Simulation summary

| Formula | Symmetry | System | Method | Result |
|---|---|---|---|---|
| AlNbTiW | F-43m | (110)-oriented surface, film thickness 4.5 Å | PBEsol+DMFT | largest lasting moment of a d shell in the paramagnet 0.215 μB; largest instantaneous moment of a d shell 1.759 μB; mass enhancement of the quasiparticles 1.134 |
| N2STi2 | Cmc2_1 | - | PBEsol+DMFT | largest lasting moment of a d shell in the paramagnet 0.000 μB; largest instantaneous moment of a d shell 1.339 μB |
| C2FeP2Ru3Sc2 | Cm | - | PBEsol+DMFT | largest lasting moment of a d shell in the paramagnet 0.207 μB; largest instantaneous moment of a d shell 1.713 μB; mass enhancement of the quasiparticles 1.153 |
| MnRh2Zr | Fm-3m | - | PBEsol+DMFT | largest lasting moment of a d shell in the paramagnet 3.980 μB; largest instantaneous moment of a d shell 4.075 μB |